Calculated properties

Q: What does DFT-PBEsol give for tetragonal hafnium oxide (P4₂/nmc)?
A: The computed band gap is 4.65 eV.
Experiment gives HfO2 (phase not stated) a band gap of 6.0 eV (gate dielectric).

Q: What does r²SCAN+rVV10 give for orthorhombic AuSn₈Sb (C222) ((100) biaxial strain, ε_∥ = +4.5%, ε_⊥ = 0)?
A: The computed band gap is 0.00 eV.

Task: estimate the DFT (LDA) result for trigonal SiSbCl (P3m1) (remark: doubtful).
Answer: density of states within about 0.2 eV of the Fermi level 0.249 states/eV per atom

Task: estimate the DFT (r2SCAN) result for Pb3ZrHf2O9 (P4/mmm) (remark: doubtful).
Answer: mean electron mass 0.29 m_e